First-principles data

DFT-PBE gives Ti$_4$CN (#119) an electronic density of states near the Fermi level (within about 0.4 eV) of 0.582 states/eV per atom.